Simulation summary

the gas-phase dissociative electron attachment e⁻ + GaMe(NH2) → Ga(NH2) + CH3⁻ was studied in B2GP-PLYP-D3(BJ)//ωB97X-D3(BJ) (remark: not checked against measurements), where its thermochemical threshold at 0 K equals 1.13 eV.
Within r²SCAN-D4//ωB97X-D3(BJ), the gas-phase dissociative electron attachment e⁻ + TeMe(SMe) → TeMe + SMe⁻ (remark: not checked against measurements) is found to have a thermochemical threshold at 0 K of 0.39 eV.
the ionizing collision of an electron with a free HfCl₂Br₂ molecule producing HfClBr₂ + Cl⁺ + 2e was studied in ωB97M-V//ωB97X-D3(BJ) (remark: not checked against measurements), where its thermochemical threshold at 0 K equals 18.20 eV.
the gas-phase ion-pair formation e⁻ + WCl3Br → WCl2Br⁺ + Cl⁻ + e⁻ was studied in r²SCAN-D4//ωB97X-D3(BJ) (remark: not checked against measurements; a ground state's spin is unsure), where its thermochemical threshold at 0 K equals 8.44 eV.
Within B2GP-PLYP-D3(BJ)//ωB97X-D3(BJ), the ionizing collision of an electron with a free TiF₄(PH₃) molecule producing TiF₃(PH₃) + F⁺ + 2e (remark: not checked against measurements) is found to have a thermochemical threshold at 0 K of 22.84 eV.
Within ωB97M-V//ωB97X-D3(BJ), the gas-phase dissociative ionization e⁻ + MoCpH(CO) → MoH(CO)⁺ + Cp + 2 e⁻ (remark: not checked against measurements) is found to have a thermochemical threshold at 0 K of 10.95 eV.
Within r²SCAN-D4//ωB97X-D3(BJ), the gas-phase dissociative electron attachment e⁻ + CFCl2I → CFClI⁻ + Cl (remark: not checked against measurements) is found to have a thermochemical threshold at 0 K of 0.73 eV.
the gas-phase dissociative electron attachment e⁻ + HfCl3(acac) → HfCl3 + acac⁻ (acac: acetylacetonato) was studied in B2GP-PLYP-D3(BJ)//ωB97X-D3(BJ) (remark: not checked against measurements), where its thermochemical threshold at 0 K equals 2.99 eV.